According to HSE06 on r2SCAN geometries (VASP), an interstitial copper atom at a (0001) fault with stacking sequence (4,1) in SiC (space group P6_3mc, no. 186) (4H stacking, Zhdanov indices ordered towards the Si face, total charge +1 e) (remark: not checked against measurements; uncertain by about 0.005 eV from the potential step across the fault) has a segregation energy (on the lowest site in or beside the fault, negative if bound, from the side of the polar fault on which the guest's energy is lower) of 0.008 eV. At the HSE06 on r2SCAN geometries level, interstitial hydrogen at a coherent (111) twin boundary in BN (space group F-43m, no. 216) (rotation-type twin, total supercell charge +1) (remark: not checked against measurements) shows a segregation energy (on the lowest site in the fault, negative if bound, from the side of the polar fault on which the guest's energy is lower) of -0.053 eV and a segregation energy (on the lowest site near the fault, negative if bound, from the side of the polar fault on which the guest's energy is lower) of -0.091 eV.